{"formula": "LuHf2(CN2)N3", "sg": "C2/m", "xc": "r2SCAN", "magnetic moment [Bohr magnetons per atom]": 0.0}
{"formula": "RbNaLi6Si8O20", "sg": "C2/m", "xc": "r²SCAN+rVV10", "magnetic moment [Bohr magnetons per atom]": 0.0}